With DFT-r2SCAN, we obtain for AgCr3F10 (P63mc) a largest atomic spin magnetic moment of 2.880 μB.